{"formula": "Co2GaAs", "sg": "P2_1", "xc": "SevenNet-l3i5 (machine-learned potential)", "Hill shear modulus [GPa]": 41.22, "isotropic Young's modulus in the Voigt–Reuss–Hill (VRH) scheme [GPa]": 113.5, "Poisson's ratio (Hill)": 0.376, "polycrystalline P-wave velocity [km/s]": 4.902, "polycrystalline shear wave velocity [km/s]": 2.184, "θD^el [K]": 315.2}